Simulation summary

Formula & Space group & Theory & E$_{form}$ [eV atom⁻¹] \\
\hline
Co3Pt2Cu2 & I4/mmm & PBE & 0.0 \\